{"compound": "hexagonal FeCo₅ (11-20)", "space_group": "#187", "system": "3.7-Å-thick slab", "method": "PBEsol", "magnetic moment [μB per atom]": 1.99}
{"compound": "rhombohedral LiMg₂Pt", "space_group": "#166", "system": "neutral Mg(Li) center, +2% biaxial strain in the (111) plane, 32-atom supercell", "method": "WC", "density of states within about 0.4 eV of the Fermi level [states/eV per atom]": 0.355}
{"compound": "trigonal ordered Cd₀.₅Zn₀.₅Se (11-20)", "space_group": "#156", "system": "10.5-Å-thick slab", "method": "PBE", "mean distance to the nearest neighbour [Å]": 2.499, "distance between the film's outermost nuclei [Å]": 9.004, "shortest distance between two atoms [Å]": 2.403}
{"compound": "SiP", "system": "neutral P vacancy (site 2 of 3) in a sheet, 36-atom cell", "method": "LAK", "remark": "doubtful", "work function [eV]": 5.52}
{"compound": "trigonal ordered AlAs₀.₅Sb₀.₅ (11-20)", "space_group": "#156", "system": "6.3-Å-thick slab", "method": "HSE06@PBE", "electron affinity [eV]": 4.30}
{"compound": "tetragonal ThCo₂Sn₂ (100)", "space_group": "#129", "system": "8.8-Å-thick slab", "method": "PBEsol", "magnetic moment [μB per atom]": 0.00}
{"compound": "monoclinic SnSi₅", "space_group": "#10", "system": "neutral V(Sn) center, Sn-rich case, periodic cell with 24 atoms", "method": "PBE", "formation energy [eV]": 2.28}
{"compound": "trigonal MoSi₃C₄", "space_group": "#156", "system": "Al(Si) center (site 3 of 3), 1 out of 12", "method": "PBEsol", "remark": "doubtful: the average over energy may be far from the value at the Fermi level itself, and can even change the other way", "density of states within about 0.4 eV of the Fermi level [states/eV per atom]": 0.293}